DFT results

compound & space group & theory & resistivity rise at 300 K [% per K] & resistivity at 77 K [μΩ cm] & resistivity of 8nm wire along best of three axes at 300 K [μΩ cm] & current weighted mean free path at 300 K [nm] & Drude lifetime at 300 K [fs] & electronic thermal conductivity by Wiedemann Franz at 300 K [W/(m K)] \\
\hline
Ti3GeO & Cmcm & r2SCAN meta-GGA & 0.41 & 4.4 & 53 & 4.7 & 12 & 15 \\
Tm-Ag-Sn compound TmAgSn & P63mc, #186 & r2SCAN meta-GGA & 0.35 & 5.5 & 74 & 27 & 41 & 26 \\
hafnium iodide (HfI3) & P63/mcm, #193 & PBEsol with spin–orbit coupling & 0.34 & 35 & 74 & 2.9 & 6.0 & 4.7 \\
La4Rh7Bi6 & Im-3m & r2SCAN meta-GGA & 0.34 & 23 & 130 & 2.5 & 7.4 & 6.9 \\